Simulation summary

Formula & Symmetry & Theory & Result \\
\hline
K2NaFeH6 & C2/c & r2SCAN & main component V$_{zz}$ of the EFG tensor at Na 0.075 ×10²¹ V/m²; asymmetry parameter of the electric field gradient at Na 0.76; Na quadrupolar coupling magnitude 0.188 MHz; frequency of the uppermost Na NQR line 0.103 MHz; main component V$_{zz}$ of the EFG tensor at Fe 11.9 ×10²¹ V/m²; asymmetry parameter of the electric field gradient at Fe 0.05 \\
orthorhombic CsSrGaSe$_{3}$ & Cmcm & HSE06 & calculated lowest direct bandgap 2.13 eV; calculated band gap with SOC 2.10 eV \\